First-principles data

* methylated amorphous SiO2 (a model of SiOCH), with 2.8 Si-CH3 and 1.4 OH per nm², carrying the product of O-H* + RuCpEt(CO)2 → O-RuEt(CO)2* + CpH, H2 adsorbed, surface cell area 1.45 nm², p = 10 Pa: transition-state theory on ωB97M-V//r²SCAN+rVV10 (remark: not checked against measurements; one patch of a glass that a learned potential made; the adsorbed molecule has a nearly broken bond; the slab may have a lower form) log10 of the equilibrium fractional coverage by the intact molecule, ignoring reactions (250 °C) -7.8